First-principles data

rev-vdW-DF2 run on ordered Ta₀.₅Nb₀.₅Se₀.₅S₀.₅Te [P3m1, #156] finished: D(E) averaged from about 0.4 eV below to about 0.4 eV above E_F = 0.761 states/eV per atom
revPBE+D3(BJ) run on CdCu₅O₆ [Cm, #8] finished: D(E) averaged from about 0.4 eV below to about 0.4 eV above E_F = 0.893 states/eV per atom